DFT-PBEsol gives a (001) film of NiSi (around 8 Å in thickness) a density of states within about 0.2 eV of the Fermi level of 0.433 states/eV per atom.